Simulation summary

[RPBE] (001) cotunnite-type strontium hydride surface, 18.0 Å film: electron affinity (EA) = 1.24 eV
[GGA-PBEsol] (11-20) In5N2P3 surface [R3m, rhombohedral], 7.8 Å film: electron affinity (EA) = 4.54 eV